Nb3N4 [C2/m, monoclinic] / r²SCAN / theoretical density: 6.90 g/cm3 / ΔE vs. competing phases: 20 meV atom⁻¹ / cohesive energy: 6.69 eV per atom / Fermi-level density of states: 0.17 per eV per atom
RuCu [C2/m] / r²SCAN / theoretical density: 10.89 g/cm3 / ΔE vs. competing phases: 40 meV atom⁻¹ / cohesive energy: 5.06 eV per atom / Fermi-level density of states: 0.57 per eV per atom